Computed values

1. Nb4InGaC2 (P-6m2): PET-MAD-S 1.6 (machine-learned potential) volume per atom 15.2 Å^3/atom
2. tetragonal Pt$_2$Zr$_2$O (P4/mmm): SevenNet-0 (machine-learned potential) volume per atom 15.3 Å^3/atom